{"formula": "layered hexagonal (held flat) AlN with Mg on 8.33% of the cation sites and Si on 8.33% of the cation sites", "case": "clamped to the wurtzite phase's (0001) plane at -2% biaxial strain, one quasi-random Al40Mg4Si4N48 cell", "xc": "DFT (PBEsol)", "remark": "not checked against measurements", "ΔE vs. wurtzite film [meV per formula unit]": 541.2}
{"formula": "ZnO with 25% cation-site Cd doping in the layered-hexagonal (h-BN-type) phase, layers held planar", "case": "clamped to the wurtzite phase's (0001) plane at +2% biaxial strain, one quasi-random Zn36Cd12O48 cell", "xc": "DFT (r2SCAN)", "remark": "not checked against measurements", "ΔE vs. wurtzite film [meV per formula unit]": 140.8}
{"formula": "planar-constrained hexagonal h-AlN with 8.33% of the cations replaced by Mg and 8.33% by Zr", "case": "clamped to the wurtzite phase's (0001) plane at +1% biaxial strain, one quasi-random Al40Mg4Zr4N48 cell", "xc": "HSE06 on r2SCAN+rVV10 geometries", "remark": "not checked against measurements", "ΔE vs. wurtzite film [meV per formula unit]": 251.7}
{"formula": "layered hexagonal (held flat) Al0.75Sc0.25N with O on 6.25% of anion sites and compensating vacancies on 2.08% of cation sites", "case": "clamped to the wurtzite phase's (0001) plane at +2% biaxial strain, one quasi-random Al35Sc12N45O3 cell", "xc": "r2SCAN+rVV10", "remark": "not checked against measurements", "ΔE vs. wurtzite film [meV per formula unit]": 161.7}